orthorhombic TaNS (space group No. 59)
functional: GLLB-SC
calculated Eg (GLLB-SC): 1.77 eV